We ran DFT-PBEsol on La3Pt2Ge4(010) surface in C2/m, No. 12 (4.3 Å thick) and found that its near-Fermi-level density of states (DOS, window half-width ≈ 0.2 eV) is 0.876 states/eV per atom.
We ran DFT-HSE06 on Y2AgSe(001) surface in Cmcm, No. 63 (6.2 Å thick) and found that its near-Fermi-level density of states (DOS, window half-width ≈ 0.2 eV) is 0.650 states/eV per atom.
We ran r2SCAN+SOC on the (110) surface of HfTi2C2N in I4mm (8.8 Å film) and found that its near-Fermi-level density of states (DOS, window half-width ≈ 0.2 eV) is 0.224 states/eV per atom.
We ran DFT-HSE06 on Y2ScAu(100) surface in Imm2, No. 44 (7.1 Å thick) and found that its near-Fermi-level density of states (DOS, window half-width ≈ 0.2 eV) is 0.712 states/eV per atom.
When Ga2Al3(10-11) surface in R-3m, No. 166 (5.0 Å thick) is calculated with DFT-PBEsol (remark: doubtful), the near-Fermi-level density of states (DOS, window half-width ≈ 0.2 eV) is 0.351 states/eV per atom.
When a (100) slab of RhPt5 (~10 Å thick) is calculated with DFT-PBEsol, the near-Fermi-level density of states (DOS, window half-width ≈ 0.2 eV) is 1.810 states/eV per atom.
When MgTiAu4 in P4/mmm is calculated with DFT-HSE06, the near-Fermi-level density of states (DOS, window half-width ≈ 0.2 eV) is 0.413 states/eV per atom.
We ran r2SCAN+D3(BJ)-ATM on RhZn2Al6(10-10) surface in P-62m, No. 189 (6.1 Å thick) and found that its near-Fermi-level density of states (DOS, window half-width ≈ 0.2 eV) is 0.375 states/eV per atom.
When a two-dimensional (2D) nanosheet of Mo4ReS9Te in Cm, No. 8 (number of layers: 2) is calculated with DFT (LDA), the near-Fermi-level density of states (DOS, window half-width ≈ 0.2 eV) is 0.453 states/eV per atom and the maximum local spin moment is 0.001 μ_B.
When a (100) slab of SrScSn (thickness t ≈ 7 Å (ordered-cell indices)) is calculated with DFT-HSE06, the near-Fermi-level density of states (DOS, window half-width ≈ 0.2 eV) is 1.137 states/eV per atom.
We ran DFT-PBEsol on UMn4P2(001) surface in P4_2/mnm, No. 136 (5.4 Å thick) (remark: doubtful) and found that its near-Fermi-level density of states (DOS, window half-width ≈ 0.2 eV) is 1.644 states/eV per atom, its electron spin polarization in an energy window around E_F is 26.86 % and its maximum local spin moment is 2.240 μ_B.
We ran DFT-HSE06 on the (110) surface of Ta2W in Cmcm (9.4 Å film) and found that its near-Fermi-level density of states (DOS, window half-width ≈ 0.2 eV) is 0.675 states/eV per atom.